Formula, Symmetry, Case, experiment, Method, Remark, Result
chromium(III) fluoride (10-10) surface, "R-3c, #167", 7.1 Å thick, -, GGA-PBEsol, -, average nearest-neighbour interatomic distance 1.833 angstrom; vertical distance between the film's topmost and bottommost nuclei 7.928 angstrom; closest atom–atom distance 1.735 angstrom
Al5GaNP2As3, "Cm, #8", "neutral antisite phosphorus on the arsenic sublattice (site 2 of 3), 36-atom supercell, elemental reference states", -, DFT-LDA, -, energy of formation -0.30 eV
Zr3Si3N8, "R3, #146", "neutral oxygen at an interstitial site, 28-atom supercell, elemental reference states", -, r²SCAN, doubtful: it includes the strain energy of another functional's geometry, energy of formation -1.49 eV
WSeTe, -, atomically thin sheet, -, GGA-PBE, doubtful, EA 3.92 eV
Ti4CN (100) surface, "I-4m2, #119", 4.2 Å thick, -, GGA-PBE, doubtful: it includes the strain energy of another functional's geometry, surface energy σ 1.94 J/m^2
rhombohedral molybdenum disulfide, -, -, "MoS2 (molybdenite, P63/mmc): formation enthalpy -271.8 kJ/mol (298.15 K)", PBE+D3(BJ), -, formation energy per atom -1.01 eV atom⁻¹
GeSiO4, "C2, #5", "chlorine-for-oxygen substitution (site 5 of 5), 1 in every 24 substituted", -, SevenNet-l3i5 (machine-learned potential), -, substitutional energy 3.71 eV
In3PSb2 (010) surface, "Imm2, #44", 20.1 Å thick, -, GGA-PBEsol, -, theoretical direct band gap 0.160 eV
GaVC2, "R3m, #160", "niobium-for-vanadium substitution, 1 in every 7 substituted", -, GGA-PBEsol, doubtful, cell length a 3.304 angstrom; unit-cell edge length c 15.59 angstrom
germanium monosulfide, -, "antimony-for-germanium substitution in a sheet, 12.5% Sb doping", -, GGA-PBEsol, doubtful, E_vac − E_F 3.73 eV
Sc3In2N5 (100) surface, "C2/m, #12", 14.0 Å thick, -, rev-vdW-DF2, -, VBM depth below vacuum 4.09 eV
tellurium, "P3_121, #152", -, "a = 4.45, c = 5.95 Å (hexagonal, helical chains, 295 K), density 6.24 g/cm³ (hexagonal-rhombohedral, metallic)", r²SCAN, -, cell length a 4.577 angstrom; unit-cell edge length c 5.902 angstrom; density 5.936 g/cm3; average nearest-neighbour interatomic distance 2.826 angstrom; closest atom–atom distance 2.826 angstrom
HfSnO4, "F-43m, #216", "neutral hafnium vacancy defect, 24-site supercell", -, GGA-PBE, -, net spin magnetization integrated over the cell 4.001 μ_B
BeZnSTe (010) surface, "Cm, #8", 9.7 Å thick, -, DFT-LDA, -, VBM depth below vacuum 5.83 eV
CdZn2Se3 (11-20) surface, "P3m1, #156", 4.2 Å thick, -, PET-OMAD-S (machine-learned potential), -, surface energy σ 0.29 J/m^2
chalcopyrite AgGaS2, I-42d, "(110) surface, 10.0 Å film", -, r²SCAN+D4, -, surface energy σ 0.59 J/m^2